Computed values

| Crystal | Symmetry | Case | Theory | Remark | Result |
|---|---|---|---|---|---|
| PtS2 | P6_3mc | +1.6% biaxial strain in the (0001) plane | PET-OMAD-S+D3(BJ) (machine-learned potential) | doubtful: it relaxed to a cell whose proportions differ from the given one's by over 8% | strain-induced change in total energy 5.533 meV per atom; average in-plane normal stress (+ tensile, − compressive) 3.175 GPa |
| Cd5Se3Te2 | R3m | -0.75% uniaxial strain along [0001] | N12 | - | strain-induced change in total energy 0.405 meV per atom; tension-positive uniaxial stress -0.426 GPa |
| WC-type TaN | - | +0.75% biaxial strain in the (10-10) plane | PET-MAD-S 1.6 (machine-learned potential) | - | strain-induced change in total energy 2.533 meV per atom; average in-plane normal stress (+ tensile, − compressive) 4.821 GPa |
| Ga2Al5P4Sb3 | R3m | +4.5% biaxial strain in the (11-20) plane, other dimensions held | DFT-r2SCAN | - | strain-induced change in total energy 47.42 meV per atom; average in-plane normal stress (+ tensile, − compressive) 6.346 GPa |
| MnFe2Si | Fm-3m | +1.6% biaxial strain in the (110) plane | PET-OMat-S (machine-learned potential) | - | strain-induced change in total energy 8.187 meV per atom; average in-plane normal stress (+ tensile, − compressive) 7.321 GPa |
| BiCuO4 | Cmmm | -0.5% biaxial strain in the (001) plane | PET-OMat-S (machine-learned potential) | - | strain-induced change in total energy 0.391 meV per atom; average in-plane normal stress (+ tensile, − compressive) -1.000 GPa |
| MgV2O6 | C2/m | -2.4% uniaxial strain along [100] | DFT-r2SCAN | doubtful: a label or description may not fit the structure that was computed | strain-induced change in total energy 0.726 meV per atom; tension-positive uniaxial stress -1.009 GPa |
| full-Heusler TiCo2Ga | - | +1.5% biaxial strain in the (001) plane | SevenNet-l3i5 (machine-learned potential) | - | strain-induced change in total energy 1.141 meV per atom; average in-plane normal stress (+ tensile, − compressive) 1.123 GPa |
| tetragonal perovskite SrHfO3 | - | +1.5% biaxial strain in the (100) plane | DFT-r2SCAN | - | strain-induced change in total energy 6.547 meV per atom; average in-plane normal stress (+ tensile, − compressive) 4.989 GPa |
| Li5HF4 | R-3m | +2% biaxial strain in the (0001) plane | DFT-PBEsol | - | strain-induced change in total energy 3.046 meV per atom; average in-plane normal stress (+ tensile, − compressive) 2.919 GPa |
| wurtzite BP | P63mc | +1% uniaxial strain along [11-20] | DFT-PBEsol | - | strain-induced change in total energy 1.373 meV per atom; tension-positive uniaxial stress 3.916 GPa |
| InAlN2 | I-42d | -1.5% uniaxial strain along [001], other dimensions held | DFT-PBEsol | - | strain-induced change in total energy 2.189 meV per atom; tension-positive uniaxial stress -3.337 GPa |
| InNbO4 | Pnc2 | +2.4% biaxial strain in the (001) plane | DFT-r2SCAN | - | strain-induced change in total energy 12.78 meV per atom; average in-plane normal stress (+ tensile, − compressive) 6.951 GPa |
| Ga2PSb | P3m1 | -1% uniaxial strain along [1-100] | PET-OMat-S (machine-learned potential) | - | strain-induced change in total energy 0.590 meV per atom; tension-positive uniaxial stress -0.774 GPa |
| hcp Ru | - | -2% uniaxial strain along [1-100] | EAM (force field) | - | strain-induced change in total energy 7.506 meV per atom; tension-positive uniaxial stress -8.375 GPa |
| Ba3SrNb2O9 | P-3m1 | +3% uniaxial strain along [11-20], other dimensions held | DFT-r2SCAN | - | strain-induced change in total energy 8.391 meV per atom; tension-positive uniaxial stress 5.523 GPa |
| Nb2AsP | Pc | +1.8% shear strain between [100] and [010] | DFT-HSE06 | - | strain-induced change in total energy 1.551 meV per atom; shear stress σs 1.696 GPa |
| Y2ScInN4 | P4/mmm | -1.5% biaxial strain in the (001) plane | DFT-r2SCAN | - | strain-induced change in total energy 7.401 meV per atom; average in-plane normal stress (+ tensile, − compressive) -6.100 GPa |
| LaInO3 | P63/mmc | -3% uniaxial strain along [11-20], other dimensions held | MACE-MPA-0+D3(BJ) (machine-learned potential) | - | strain-induced change in total energy 9.114 meV per atom; tension-positive uniaxial stress -6.264 GPa |
| B20 RuGe | P2_13 | +1% uniaxial strain along [110] | DFT-r2SCAN | - | strain-induced change in total energy 1.067 meV per atom; tension-positive uniaxial stress 2.377 GPa |
| Sn6Si3Ge | R3m | +1% uniaxial strain along [11-20], other dimensions held | DFT (LDA) | - | strain-induced change in total energy 0.845 meV per atom; tension-positive uniaxial stress 1.026 GPa |
| rock salt ZnO | Fm-3m | -1% uniaxial strain along [001] | DFT (LDA) | - | strain-induced change in total energy 0.474 meV per atom; tension-positive uniaxial stress -1.639 GPa |
| Al5PBi2Sb2 | R3m | -0.8% biaxial strain in the (0001) plane | DFT-PBEsol | - | strain-induced change in total energy 1.285 meV per atom; average in-plane normal stress (+ tensile, − compressive) -0.919 GPa |
| BiGaF6 | R-3 | -0.5% biaxial strain in the (11-20) plane | DFT-r2SCAN | - | strain-induced change in total energy 0.157 meV per atom; average in-plane normal stress (+ tensile, − compressive) -0.331 GPa |
| Al2AsSb | P3m1 | +1% biaxial strain in the (0001) plane, other dimensions held | MACE-MPA-0 (machine-learned potential) | - | strain-induced change in total energy 2.235 meV per atom; average in-plane normal stress (+ tensile, − compressive) 1.312 GPa |
| ZrCoBi | F-43m | -2% uniaxial strain along [110] | PET-MAD-S 1.6 (machine-learned potential) | - | strain-induced change in total energy 3.532 meV per atom; tension-positive uniaxial stress -2.932 GPa |
| TiAuGa | F-43m | -3.6% biaxial strain in the (001) plane | MACE-MPA-0 (machine-learned potential) | - | strain-induced change in total energy 8.513 meV per atom; average in-plane normal stress (+ tensile, − compressive) -1.818 GPa |
| In2Ga2PAs3 | R3m | +1% biaxial strain in the (10-10) plane | Hartree-Fock | - | strain-induced change in total energy 2.834 meV per atom; average in-plane normal stress (+ tensile, − compressive) 1.700 GPa |
| MgZn4O5 | I4/mmm | +0.75% biaxial strain in the (100) plane | rigid-ion Morse (force field) | - | strain-induced change in total energy 1.191 meV per atom; average in-plane normal stress (+ tensile, − compressive) 2.749 GPa |
| Mg5S4Te | I-4m2 | -2% biaxial strain in the (001) plane | DFT-r2SCAN | - | strain-induced change in total energy 3.099 meV per atom; average in-plane normal stress (+ tensile, − compressive) -1.039 GPa |
| 3C-Ag | - | -1.5% biaxial strain in the (111) plane | optB88-vdW | doubtful | strain-induced change in total energy 4.912 meV per atom |
| Mg3N2 | P6_3/mmc | -0.75% biaxial strain in the (0001) plane | SevenNet-0 (machine-learned potential) | - | strain-induced change in total energy 1.234 meV per atom; average in-plane normal stress (+ tensile, − compressive) -2.073 GPa |